Calculated properties

| crystal | space group | system | theory | computed band gap [eV] |
|---|---|---|---|---|
| BaSrTe2 | R3m | - | B3LYP | 2.92 |
| ordered Hg₀.₈Zn₀.₂S | I4̄m2 | at the lattice parameters of Cd₄ZnS₅ | PBE0 | 1.45 |